First-principles data

Task: estimate the PET-OMat-S (machine-learned potential) result for In<sub>2</sub>CoNiBi<sub>2</sub> (R3m, no. 160).
Answer: Voigt–Reuss–Hill shear modulus 26.59 GPa, E<sub>Hill</sub> 70.73 GPa, elastic constant C<sub>11</sub> 108.0 GPa, elastic constant C<sub>12</sub> 49.50 GPa, elastic constant C<sub>13</sub> 57.26 GPa and elastic constant C<sub>33</sub> 82.95 GPa